Calculated properties

formula & symmetry & system & method & remark & hole mass (harmonic mean over directions) [m_e] \\
\hline
La$_{2}$ScInO$_{6}$ & P2$_{1}$/c & at 9 gigapascals & LDA & doubtful & 1.235 \\